Simulation summary

initially bare α-quartz SiO2(0001), closed by siloxane bridges, then modified (added HF: 4.9 per nm²), recoil ejection of SiF2 from the surface, kick along the outward normal to the group SiF2 as a whole, which has 2 Si-O bonds to the surface and whose Si lies 1.34 Å below the highest atom, 1.44 nm² cell at 0 K, one trajectory after a recoil of 17.77 eV, the departing fragment being the kicked atoms with any ligands that hung on them, less any that have broken away; r2SCAN molecular dynamics (remark: may be off, as the trajectory didn't conserve energy well); force opposing the fragment's departure at 214.95 fs -0.17 eV/Å; force opposing the fragment's departure at 267.45 fs 0.46 eV/Å; force opposing the fragment's departure at 325.45 fs -1.25 eV/Å